HSE06+D3(BJ) gives an O vacancy with 2 N in place of 2 O beside it near the interface of amorphous HfO2 on monolayer WS2 (depth in a-HfO2 = 1.1 Å, relative to interface 1) (remark: one site in one model; a metastable level; involves a charge at which two N have bonded as N2 or its anion; includes a wider rearrangement of the stack; this method missed its lab check) a Fermi level at the +2/+1 charge-state crossover, relative to the monolayer WS2 VBM of 1.58 eV.
PBE0-D3(BJ)//ωB97X-D3(BJ) gives the gas-phase dissociation BMe2(NC4H8) → BMe(NC4H8) + CH3 (ligand: pyrrolidino) (remark: not checked against measurements) a bond cleavage energy at 0 K of 4.27 eV.
HSE06-D3(BJ)//r2SCAN+rVV10 gives the etch step *Al + *NH2 + HCl(g) → *Al-Cl + NH3(g) (HCl turning NH2 into NH3; once the site has reacted with 1 HCl) on AlN(10-10) surface with one OH on every surface Al atom and one H on every surface N atom (lateral cell size: 0.93 nm²) (remark: not checked against measurements; the surface is metastable, as it has a lower form) an adsorption energy ΔE_ads of the unreacted species (more negative = more strongly bound) of -0.49 eV.
rev-vdW-DF2 gives the elementary step Si3H8* → SiH3SiH2SiH2* + H* on the Si termination of tetragonal MoSi2(112) at 8.1 nm⁻² Cl precoverage (periodic surface cell of 1.24 square nanometres) (remark: the layer has a lower arrangement that the search missed; the surface itself rearranges; the layer rearranges into a higher form than its reference, and a lower one may exist; may include a further rebuilding of the surface) a stretched Si-H bond length in the TS geometry (bond breaking) of 1.86 Å, an imaginary frequency of the transition state (magnitude, rigid slab) of 722 cm^-1, a net atomic Bader charges summed over the adsorbate in the transition state of -0.05 e and a ZPE correction to the forward barrier of -0.08 eV.
r2SCAN predicts that Y migration in bulk Rh (remark: this method missed its lab check) has a relative energy of substitutional Y, referenced to the most stable Y state there of 0.00 eV and a relative energy of the substitutional Y–vacancy pair on Rh sites, referenced to the most stable Y state there of 1.33 eV.
LAK on r2SCAN geometries predicts that a Ga atom (bonded to 5 O; 3.64 Å from the defect) at an O vacancy holding one H (charge +1; as H on metal; the missing O was bonded to 1 In and 2 Ga; nearest metals Ga at 1.9 Å, In at 2.1 Å, Ga at 2.4 Å, Zn at 2.8 Å and In at 3.6 Å) in amorphous InGaZnO_x (In/Ga/Zn molar ratio 1/2/1) (remark: such values missed their lab check; a learned potential made the glass) has a gallium-71 quadrupolar coupling C_Q of -11.0 MHz.
PBE0-D3(BJ)//ωB97X-D3(BJ) gives the reactant complex (RC) of the protolysis RhF6(g) + CH3SH(g) → Rh(CH3S)F5(g) + HF(g) (quartet PES) (remark: not checked against measurements) an enthalpy minus the summed enthalpies of the isolated reactants, all at 298 K of -173.0 kJ/mol.
rev-vdW-DF2 gives an ordered monolayer of the alcohol C4H10O (R-OH → RO* + H*, R = butyl, H* on a surface anion) on clean wz-ZnO(10-10) surface (surface density 4.47 molecules per nm², 3 in each cell) (remark: this kind of calculation missed its lab check; protons moved, so the layer isn't quite the equation's product) a z_max(molecules) − z_max(uncoated surface), excluding H atoms of 5.1 Å.
PBEsol gives an isolated Au adatom on Cu(100) under 3% biaxial compressive strain (remark: not checked against measurements) a ΔE_hop, easy direction of 0.553 eV and a surface exchange barrier of 1.123 eV.
rev-vdW-DF2//r2SCAN+rVV10 gives the etch step (*O)2Si(OH)2 + HCl(g) + H2O(g) → (*O)2SiCl(OH) + H2O(g) + H2O(g) (HCl replacing OH, with H2O as the proton's relay) on α-quartz SiO2(0001) with 9.7 geminal silanols per nm² (1.44 nm² cell) (remark: not checked against measurements; a proton is already shared or passed in the adsorbed state) a total adsorption energy of both molecules before reaction, negative if bound of -0.87 eV.
rev-vdW-DF2 gives an ordered monolayer of the carboxylic acid C11H5F17O2 (R-COOH → RCOO* + ½ H2, R = 1H,1H,2H,2H-perfluorodecyl) on bare WC(0001), ending in W (2.28 molecules per nm², 1 per cell) (remark: not checked against measurements; a carboxylate has bent over, and binds through its carbon too) a ΔE_rxn per molecule (vs uncoated surface + gas, negative if favourable) of -2.36 eV and a monolayer formation energy per unit area from the uncoated surface and the gas (negative if favourable) of -5.4 eV/nm².
r2SCAN predicts that P bound to the Au vacancy in purple plague (AuAl2) (space group Fm-3m, #225) (remark: not checked against measurements; the lowest interstitial has a host atom off its site, which may take a high barrier to reach; in the undisturbed crystal it would dissolve less, bind to vacancies more strongly and perhaps move faster) has a base-10 logarithm of the number of vacancies per host atom needed to bind half of the phosphorus atoms at 100 °C of -52.3, a base-10 logarithm of the number of vacancies per host atom needed to bind half of the phosphorus atoms at 400 °C of -28.8 and a base-10 logarithm of the number of vacancies per host atom needed to bind half of the phosphorus atoms at 800 °C of -18.0.
binary-encounter-Bethe (BEB) theory on G0W0 levels//ωB97X-D3(BJ) predicts that gaseous BCl(OH2) (name: aquachloroboron) (remark: this method missed its lab check) has a σ_max (total electron-impact ionization) of 7.62 Å².
a mean-field microkinetic model on RPBE//rev-vdW-DF2 (worse than guessing on published processes) gives the MoCp(CO)2(NO)/purge/H2O/purge sequence for thermal ALD of Mo on Mo(111) (doses: 10 Pa for 2 s then 100 Pa for 10 s, with 5 s purges) (remark: this model missed its lab check; the precursor already loosens a ligand as it lands; the model has no sink for the precursor's carbon, so any that stays limits growth; saturation is unsure, as dense layers rebuild the surface; self-limited growth, with solid Mo2C favoured) a net growth per cycle (GPC) of Mo at 200 °C of 0.85 atoms/nm².
r2SCAN gives an O atom (bonded to 3 In and 1 Ga; 3.84 Å from the defect) at an O vacancy holding two H (charge 0; as two H on metals; the missing O was bonded to 2 In and 2 Ga; nearest metals In at 1.9 Å, Ga at 2.1 Å, In at 2.1 Å, Ga at 2.9 Å and Ga at 3.4 Å) in amorphous indium-gallium oxide (2:1 In:Ga) (remark: such values missed their lab check; a learned potential made the glass; includes a lasting rearrangement of the glass) a ¹⁷O QCC (C_Q) of -2.55 MHz and an EFG asymmetry parameter η of 0.51.
r2SCAN predicts that the (P_N + V_Ga) complex in wurtzite gallium nitride (charge -3, Cs symmetry, local vibrational mode: the 3rd highest of 3, in a phonon gap) has a kinetic energy distribution (KED) fraction for the P atom in the defect of 0.50, a kinetic energy distribution (KED) fraction for one gallium atom 2.25 Å from the defect's phosphorus of 0.15, a fraction of the mode's kinetic energy on a Ga atom 2.23 Å from the defect's P atom (larger fraction of 2 such atoms) of 0.11, a fraction of the mode's kinetic energy on a Ga atom 2.23 Å from the defect's P atom (smaller fraction of 2 such atoms) of 0.08 and an inclination to the c axis of the motion of the phosphorus atom in the defect of 60 degrees.
rev-vdW-DF2 predicts that the band of the bend of OH bonded to two Al (the highest in wavenumber of 3 such; 6 modes per cell) at the reacting site before the step O-H* + HfBr4 → O-HfBr3* + HBr on hydroxylated α-Al2O3(0001), with 15.3 bridging OH per nm² (1.4 nm² cell) (remark: such values missed their lab check in r2SCAN+rVV10) has an intensity-weighted harmonic frequency ΣI_iω_i/ΣI_i of 905 cm^-1.
PBEsol ΔSCF on r2SCAN+rVV10 geometries predicts that a C atom (bonded to H and 2 C; one of 4 alike) of intact adsorbed benzotriazole on bare (-111) surface of monoclinic HfO2 (areal coverage of 0.76 per square nanometer) (remark: its lab check passed, but had no case like this; at best metastable, as a reacted form is lower; less sure, as electrons probably drifted into a level that the hole pulls down) has a C 1s BE (vs. E_vac of the adsorbate-free surface, one-point calibration to experiment) of 290.88 eV.
RPBE//r2SCAN+rVV10 predicts that the reaction Y* + 3 F* + 2 CH4(g) → YF(CH3)2(g) + 2 HF(g) at the added Y atom (originally bonded to 6 F) on YF3(010) with one added YF3 unit (in-plane supercell area: 1.66 nm2) (remark: r2SCAN+rVV10 missed its lab check on which materials etch) has a net reaction energy per atom removed of 7.25 eV.
HSE06 on r2SCAN geometries gives an O atom (bonded to 4 Ga; 2.84 Å from the defect) at an O vacancy with one H 3.5 Å away (charge -1; as H on metal; the missing O was bonded to 2 Ga and 1 Zn; the metals nearest to the vacant site are Ga at 1.3 Å, Ga at 1.8 Å, Zn at 2.1 Å, Ga at 3.2 Å and Ga at 3.5 Å) in amorphous Ga-Zn oxide (Ga:Zn = 2:1) (remark: such values missed their lab check; a learned potential made the glass; metals trap two of the electrons) a ¹⁷O QCC (C_Q) of 3.56 MHz.
PBEsol on r2SCAN geometries gives the point defect Ta_Ti in titanium carbide (TiC) (space group Fm-3m, #225) (Δμi ≤ 0 and vacancy E_f ≥ 0 as the only bounds on the rich limits, no limits from other compounds) (remark: not checked against measurements) a solution energy of Ta under Ti-rich conditions, relative to bulk Ta of -1.28 eV and a solution energy of Ta under C-rich conditions, relative to bulk Ta of -1.95 eV.
ωB97M-V/SMD//B3LYP-D4 predicts that aqueous-phase Si–O bond cleavage by H2O, aided by H3PO4, in the SiO_xN_y model cluster Si(NH2)(OH)2-OSiH3 (explicit solvation by 3 further H2O, 1 mol dm⁻³ etchant, by an associative mechanism) (remark: this method missed its lab check; probably overstates the barrier, as another protonated group would leave first; rough, as its top isn't a saddle) has a Gibbs free energy barrier at 25 °C (largest rise from the reactants or any preceding minimum, including off-path minima) of 55.7 kJ/mol, a lg(k/s⁻¹) per bond from Eyring theory at 25 °C and c(etchant) = 1 mol/L of 3.0 and a log k2 (Eyring, per bond, k2 in M⁻¹ s⁻¹, 25 °C, infinite dilution) of 7.1.
RPBE ΔSCF on r2SCAN+rVV10 geometries predicts that a C atom (in C5H5; bonded to H and 2 C, and to Al of the surface) of the adsorbed product of the step CoCp2 → Co(C5H5)* + C5H5* on uncovered (111) face of aluminum (areal coverage of 0.91 per square nanometer) (remark: its lab check passed, but had no case like this; the product may have lower forms) has a BE(C 1s) relative to the Fermi edge with single-line experimental calibration of 284.22 eV.
LAK ΔSCF on r2SCAN geometries gives an O atom (neighbours Ga at 1.83 Å (which has 4 O), Ga at 1.93 Å (5 O), Ga at 1.94 Å (5 O)) in amorphous gallium-zinc oxide (5:1 Ga:Zn) (quenched sample no. 8, free of defects) (remark: not checked against measurements; a learned potential made the glass) an O 1s BE shift vs. mean O BE of the defect-free film of -0.31 eV.